Calculated properties

According to r2SCAN+rVV10, perovskite BaZrO3 with 1 Ga for Zr and 1 F for O in 8 formula units (lowest arrangement found, stress-free, space group P4) (remark: not checked against measurements) has an effective number of neighbours coordinating zirconium of 6, a largest deviation of Zr from its ideal lattice site of 0.14 Å, a mean gallium–ligand distance of 2.023 Å, a shortest Ga–ligand distance of 1.937 Å, an effective number of neighbours coordinating gallium of 5.7 and a largest deviation of Ga from its ideal lattice site of 0.13 Å.
According to r2SCAN+rVV10, perovskite SrZrO$_{3}$ with 2 In substituting for Zr and 1 O vacancy per 8 formula units (lowest-energy configuration found, zero stress, space group Pm) (remark: not checked against measurements) has an effective number of neighbours coordinating zirconium of 6, a largest deviation of Zr from its ideal lattice site of 0.04 Å, a mean indium–ligand distance of 2.099 Å, a shortest In–ligand distance of 2.032 Å, an effective number of neighbours coordinating indium of 5 and a largest deviation of In from its ideal lattice site of 0.11 Å.
According to r2SCAN+rVV10, the orthorhombic antipolar polymorph of ZrO$_{2}$ with Pbca symmetry (coherent with the (101) plane of the polar phase at -3% biaxial strain, in its own most stable orientation) has an effective number of nearest neighbors of Zr of 6.8, a mean Zr bond length of 2.129 Å, an effective number of nearest neighbors of O of 3.4 and a mean O bond length of 2.127 Å.